Computed values

| Crystal | Space group | Theory | Calculated least direct gap [eV] | Quasiparticle weight at valence top | Quasiparticle weight at conduction bottom | Calculated band gap with spin-orbit coupling [eV] | Calculated least direct gap with spin-orbit coupling [eV] |
|---|---|---|---|---|---|---|---|
| ordered Mg0.5Zn0.5Se | No. 122 | GW (G0W0 from r2SCAN) | 3.67 | 0.79 | 0.82 | 3.55 | 3.55 |